{"compound": "ordered Cd0.25Zn0.75S", "system": "(11-20) film, film thickness ~8 Å, plane indexed on the ordered lattice", "method": "PBE", "E_vac − E_CBM [eV]": 3.9}
{"compound": "Ge (germanium)", "system": "(001) facet, 4.3 Å slab, dangling bonds saturated with H", "method": "PBE", "E_vac − E_CBM [eV]": 3.4}
{"compound": "Cd3SSeTe", "space_group": "Imm2", "system": "(100) surface, 8.9 Å film", "method": "PBE0@PBE", "E_vac − E_CBM [eV]": 3.8}
{"compound": "monoclinic In6Se5S", "space_group": "#8", "system": "sheet, 2 ML", "method": "PBE+D3(BJ)", "remark": "doubtful", "E_vac − E_CBM [eV]": 4.5}
{"compound": "rhombohedral LiGaSe2 (lithium gallium diselenide)", "space_group": "#160", "system": "(11-20) facet, d_slab = 12.2 Å", "method": "r2SCAN+D3(BJ)", "E_vac − E_CBM [eV]": 4.6}
{"compound": "Rb4HCl3", "space_group": "P4/mmm", "system": "(110) surface, 12.9 Å film", "method": "PBEsol", "E_vac − E_CBM [eV]": 0.9}
{"compound": "(110)-oriented orthorhombic ordered Cd0.5Hg0.5Te surface", "space_group": "#26", "system": "d_slab = 11.9 Å", "method": "r2SCAN+D4", "E_vac − E_CBM [eV]": 4.2}
{"compound": "(11-20)-oriented rhombohedral tetraaluminium tricarbide surface", "system": "d_slab = 6.7 Å", "method": "LDA", "E_vac − E_CBM [eV]": 3.5}
{"compound": "Ba3GaN3", "space_group": "P63/m", "system": "(0001) surface, 11.4 Å film", "method": "PBEsol", "E_vac − E_CBM [eV]": 2.3}
{"compound": "(010)-oriented orthorhombic Ga2InN3 surface", "space_group": "#44", "system": "d_slab = 15.0 Å", "method": "PBE", "E_vac − E_CBM [eV]": 5.0}
{"compound": "GeSb2Te4 (GST-124)", "system": "sheet", "method": "r2SCAN", "remark": "doubtful", "E_vac − E_CBM [eV]": 4.2}
{"compound": "galena (lead monosulfide)", "space_group": "#225", "system": "(001) facet, d_slab = 8.9 Å", "method": "PBEsol", "E_vac − E_CBM [eV]": 3.6, "measured": "PbS (Fm-3m): electron affinity 4.6 eV (300 K)"}
{"compound": "3R-tungsten(IV) sulfide", "space_group": "#160", "system": "sheet, 3 ML", "method": "rev-vdW-DF2", "remark": "doubtful", "E_vac − E_CBM [eV]": 4.1}
{"compound": "(11-20)-oriented α-germanium(II) telluride surface", "space_group": "#160", "system": "d_slab = 6.2 Å", "method": "SCAN", "E_vac − E_CBM [eV]": 4.5, "measured": "GeTe (R3m): electron affinity 4.2 eV (2e+20 carriers per cm³, from Al-Al2O3-GeTe junction, tunnelling)"}
{"compound": "(11-20)-oriented rhombohedral TiSiC2 surface", "space_group": "#160", "system": "d_slab = 9.6 Å", "method": "HSE03", "E_vac − E_CBM [eV]": 3.2}
{"compound": "monoclinic SnZrS4", "space_group": "#10", "system": "sheet, 1 monolayer", "method": "LDA", "E_vac − E_CBM [eV]": 6.6}
{"compound": "orthorhombic Si2N2O (disilicon dinitride oxide)", "space_group": "#36", "system": "(110) facet, d_slab = 18.7 Å", "method": "HSE06@PBE", "E_vac − E_CBM [eV]": 2.4}
{"compound": "(0001)-oriented beta-trigermanium tetranitride surface", "space_group": "#176", "system": "d_slab = 6.2 Å", "method": "PBEsol", "E_vac − E_CBM [eV]": 5.3}
{"compound": "trigonal WSSe", "space_group": "#156", "system": "sheet, 2 ML", "method": "PBE+D3(BJ)", "remark": "doubtful", "E_vac − E_CBM [eV]": 4.6}
{"compound": "HfSi2C3", "space_group": "Cmc21", "system": "(110) surface, 14.9 Å film", "method": "r2SCAN", "E_vac − E_CBM [eV]": 3.1}
{"compound": "(010)-oriented orthorhombic Y2InSc2N5 surface", "space_group": "#71", "system": "d_slab = 9.3 Å", "method": "PBEsol", "E_vac − E_CBM [eV]": 3.0}
{"compound": "(100)-oriented orthorhombic Al2InP3 surface", "space_group": "#36", "system": "d_slab = 6.0 Å", "method": "PBE+D3(BJ)", "E_vac − E_CBM [eV]": 4.5}
{"compound": "R-Nb2O5", "space_group": "C2/m", "system": "(100) surface, 6.5 Å film", "method": "PBEsol", "E_vac − E_CBM [eV]": 3.8, "measured": "Nb2O5 (phase not stated): electron affinity 4.25 eV"}
{"compound": "(0001)-oriented corundum-type gallium sesquioxide surface", "system": "d_slab = 6.7 Å", "method": "PBEsol", "E_vac − E_CBM [eV]": 4.1, "measured": "Ga2O3 (C2/m): electron affinity 4 eV (approximate)"}
{"compound": "orthorhombic palladium disulfide", "system": "sheet, 2 ML", "method": "LDA", "E_vac − E_CBM [eV]": 4.8}
{"compound": "ZnSiN2", "space_group": "P3m1", "system": "(11-20) surface, 6.1 Å film", "method": "HSE06@PBE", "E_vac − E_CBM [eV]": 3.6}
{"compound": "cubic Mg3P2 (trimagnesium diphosphide)", "space_group": "#224", "system": "(111) facet, d_slab = 7.0 Å", "method": "PBE0@PBE", "E_vac − E_CBM [eV]": 2.2}
{"compound": "SnS", "space_group": "Pnma", "system": "(110) surface, 3.8 Å film", "method": "HSE06@PBE", "E_vac − E_CBM [eV]": 4.0, "measured": "SnS (Pnma): electron affinity 3.65 eV (single crystal, 300 K, XPS and IPES)"}
{"compound": "ordered In0.75Ga0.25Se", "system": "sheet", "method": "rev-vdW-DF2", "remark": "doubtful", "E_vac − E_CBM [eV]": 4.8}
{"compound": "Fe2GaAs", "space_group": "P21", "system": "(100) surface, 4.5 Å film", "method": "PBE", "remark": "doubtful", "E_vac − E_CBM [eV]": 4.3}
{"compound": "(11-20)-oriented trigonal ordered HgS0.5Se0.5 surface", "space_group": "#156", "system": "d_slab = 8.5 Å", "method": "RPBE", "E_vac − E_CBM [eV]": 4.5}
{"compound": "Si2P2O", "space_group": "Cmc21", "system": "(010) surface, 12.7 Å film", "method": "PBE", "E_vac − E_CBM [eV]": 4.2}